When a neutral Ga_In center (site 1 of 3) in trigonal Al4In7GaN12 in P3m1 (24-atom cell, from the pure elements) is calculated with LDA (remark: doubtful: it includes the strain energy of another functional's geometry), the energy of formation is -1.04 eV.
We ran r2SCAN on a neutral Co_Sb center in CoSb3 skutterudite (32-atom cell, Co-rich) and found that its energy of formation is 2.73 eV.
We ran LAK on a neutral Sc_i center in cubic Sc3SnC in Pm-3m (35-atom cell, from the pure elements) (remark: doubtful: it includes the strain energy of another functional's geometry) and found that its energy of formation is 6.17 eV.
When a neutral O_i center in α-Si3N4 (28-atom cell, N-rich) is calculated with r2SCAN+rVV10 (remark: doubtful: it includes the strain energy of another functional's geometry), the energy of formation is 1.26 eV.